Calculated properties

With r2SCAN, we obtain for BCuHg2Se4 (I-4) a mass density of 7.32 g/cm³, an E_compound − E_competing phases of 38 meV atom⁻¹ and a crystal binding energy relative to isolated atoms of 2.85 eV/atom.
Calculations on CSeZr2 MAX phase (P63/mmc) with r2SCAN yield a mass density of 6.88 g/cm³, an E_compound − E_competing phases of -112 meV atom⁻¹, a crystal binding energy relative to isolated atoms of 6.77 eV/atom and a N(E_F) of 0.17 per eV per atom.
Calculations on CaLa2Se4 (I-42d) with r²SCAN+rVV10 yield a mass density of 5.75 g/cm³, an E_compound − E_competing phases of 6 meV atom⁻¹ and a crystal binding energy relative to isolated atoms of 5.41 eV/atom.
With r²SCAN+rVV10, we obtain for zirconium tetrafluoride (I4/mmm) a mass density of 4.22 g/cm³, an E_compound − E_competing phases of 140 meV atom⁻¹ and a crystal binding energy relative to isolated atoms of 5.85 eV/atom. In experiments on ZrF4 (C2/c), the density is 4.5 g/cm³ and the cohesive energy is 5.85 eV per atom (heats of formation).
With r2SCAN, we obtain for MnNb2O6 (Pbcn) a mass density of 5.32 g/cm³, an E_compound − E_competing phases of -58 meV atom⁻¹ and a crystal binding energy relative to isolated atoms of 6.44 eV/atom. In experiments on it, the density is 5.28 g/cm³ (manganocolumbite).
With r2SCAN, we obtain for Gd2Si (I4/mcm) a mass density of 7.31 g/cm³, an E_compound − E_competing phases of 28 meV atom⁻¹, a crystal binding energy relative to isolated atoms of 4.86 eV/atom and a N(E_F) of 0.42 per eV per atom.
Calculations on Al15C8Tc (P3m1) with r2SCAN yield a mass density of 3.17 g/cm³, an E_compound − E_competing phases of 306 meV atom⁻¹, a crystal binding energy relative to isolated atoms of 5.00 eV/atom and a N(E_F) of 0.18 per eV per atom.
Calculations on Ca4Al6O12Se (I-43m) with r2SCAN yield a mass density of 2.64 g/cm³, an E_compound − E_competing phases of 5 meV atom⁻¹ and a crystal binding energy relative to isolated atoms of 6.13 eV/atom.
Calculations on O4Sc2Zn spinel with r2SCAN yield a mass density of 4.38 g/cm³, an E_compound − E_competing phases of 41 meV atom⁻¹ and a crystal binding energy relative to isolated atoms of 6.17 eV/atom.
Calculations on hexagonal Ge2Sb2Te5 (P-3m1) with HSE06+D3 yield a mass density of 6.46 g/cm³ and an E_compound − E_competing phases of 20 meV atom⁻¹. When Ge2Sb2Te5 (P-3m1) is measured, the density is 6.35 g/cm³ (trigonal, single crystal, X-ray density).
With r2SCAN, we obtain for C2GaV4 (Cmcm) a mass density of 6.31 g/cm³, an E_compound − E_competing phases of 51 meV atom⁻¹, a crystal binding energy relative to isolated atoms of 5.78 eV/atom and a N(E_F) of 0.55 per eV per atom.
With r2SCAN, we obtain for AlMo3V4 (Im-3m) a mass density of 7.55 g/cm³, an E_compound − E_competing phases of 13 meV atom⁻¹, a crystal binding energy relative to isolated atoms of 5.09 eV/atom and a N(E_F) of 0.36 per eV per atom.
With r2SCAN, we obtain for Li2Mg7 (Fmmm) (spin-unpolarized) a mass density of 1.59 g/cm³, a crystal binding energy relative to isolated atoms of 1.71 eV/atom and a N(E_F) of 0.277 per eV per atom.
Calculations on Br3ClK2Zn (P21/m) with r²SCAN+rVV10 yield a mass density of 3.23 g/cm³, an E_compound − E_competing phases of 5 meV atom⁻¹ and a crystal binding energy relative to isolated atoms of 3.01 eV/atom.
With r2SCAN, we obtain for Co3Hf2Ni4 (C2) a mass density of 11.19 g/cm³, a crystal binding energy relative to isolated atoms of 5.34 eV/atom and a N(E_F) of 0.755 per eV per atom.
With r²SCAN+rVV10, we obtain for In2S6Zn3 (P3m1) a mass density of 4.38 g/cm³, an E_compound − E_competing phases of 78 meV atom⁻¹ and a crystal binding energy relative to isolated atoms of 3.43 eV/atom. As measured, In2S6Zn3 (hexagonal) has a density of 4.23 g/cm³.
With r2SCAN, we obtain for Au2Pd3Sc (Cmmm) a mass density of 12.88 g/cm³, an E_compound − E_competing phases of -16 meV atom⁻¹, a crystal binding energy relative to isolated atoms of 4.51 eV/atom and a N(E_F) of 0.31 per eV per atom.
Calculations on Bi10Ca11 (I4/mmm) with r²SCAN+rVV10 yield a mass density of 6.37 g/cm³, an E_compound − E_competing phases of -7 meV atom⁻¹, a crystal binding energy relative to isolated atoms of 3.35 eV/atom and a N(E_F) of 0.26 per eV per atom.
With r²SCAN+U, we obtain for double perovskite IrLa2NiO6 a mass density of 8.34 g/cm³ and an E_compound − E_competing phases of -4 meV atom⁻¹.
With r²SCAN+rVV10, we obtain for As7FeS8Si8 (P1) a mass density of 3.30 g/cm³, an E_compound − E_competing phases of 189 meV atom⁻¹ and a crystal binding energy relative to isolated atoms of 3.98 eV/atom.
With r2SCAN, we obtain for Co2Fe3 (I4/mmm) a mass density of 8.24 g/cm³, an E_compound − E_competing phases of 3 meV atom⁻¹, a crystal binding energy relative to isolated atoms of 4.88 eV/atom and a N(E_F) of 0.34 per eV per atom.
With r²SCAN+rVV10, we obtain for LiSrBS3 (Pnma) a mass density of 2.80 g/cm³, an E_compound − E_competing phases of -6 meV atom⁻¹ and a crystal binding energy relative to isolated atoms of 4.64 eV/atom.
Calculations on grumiplucite (Bi2HgS4) with r²SCAN+rVV10 yield a mass density of 6.99 g/cm³, an E_compound − E_competing phases of -11 meV atom⁻¹ and a crystal binding energy relative to isolated atoms of 3.00 eV/atom. As measured, Bi2HgS4 (C2/m) has a density of 7.02 g/cm³ (grumiplucite, calculated from X-ray cell).
Calculations on Pt2CuSn4 (R-3m) with r²SCAN+rVV10 yield a mass density of 10.69 g/cm³, an E_compound − E_competing phases of 9 meV atom⁻¹, a crystal binding energy relative to isolated atoms of 4.70 eV/atom and a N(E_F) of 0.33 per eV per atom.